Computed values

compound; space group; case; functional; remark; result
Cu2Ti3O8; C2/m; Zr substituting for Ti (site 1 of 2), 1 in 6; WC; not the ground state; "net spin magnetisation per cell 0.003 μB; largest single-site spin moment (m_max) 0.001 μB"
ordered Hf0.5Ti0.5C; -; (100) film, ≈10-Å-thick layer, film plane {110} in the underlying cubic frame, outermost Ti exchanged for Nb; HSE; -; average DOS within approximately ±0.2 eV of the Fermi level 0.309 states/eV per atom
MnAuAg intermetallic; I4mm, no. 107; (100) surface plane, 5.0 Å thin film; SevenNet-0 (machine-learned potential); -; specific surface energy 1.20 J/m^2
SrMg2Zn2Ge2 (strontium magnesium zinc germanide); R-3m, no. 166; Sb_Ge center, 1 out of 8; r²SCAN; doubtful: it includes the strain energy of another functional's geometry; substitutional energy 0.20 eV